- R8 Si (R-3), -1% biaxial strain in the (0001) plane: spline MEAM (force field) (remark: doubtful: this method may have relaxed the cell to another structure than the given one) lowest optical phonon at the zone centre (negative if imaginary) 277.4 cm⁻¹
- trigonal ordered InSe0.5S0.5 (P-3m1), (0001)-plane biaxial strain: -1.5%: PET-OMAD-S+D3(BJ) (machine-learned potential) lowest optical phonon at the zone centre (negative if imaginary) 22.58 cm⁻¹